Pt2Sc in I4/mmm, tetragonal by hybrid DFT (HSE06) -> density of states within about 0.2 eV of the Fermi energy 0.491 states/eV per atom, average v_F 4.622 10⁵ m/s
ordered Hf0.5Zr0.5SeTe in P2/m, monoclinic by HSE06+D3(BJ) -> density of states within about 0.2 eV of the Fermi energy 0.098 states/eV per atom